Crystal  Space group  Method  Calculated band gap [eV]
Ti3MoCo3Al  P-6m2  hybrid DFT (HSE06)  0.0
ordered ZnS₀.₅Se₀.₅  Cm, no. 8  DFT (LDA)  1.4